First-principles data

- Si(001)-(2×1):Br, neutral S atom on Si's site, 2.36 nm² cell: r2SCAN+rVV10 (remark: the dopant has lost some of that site's bonds) mean S–host bond length d_avg at a site in the second atomic layer 2.33 Å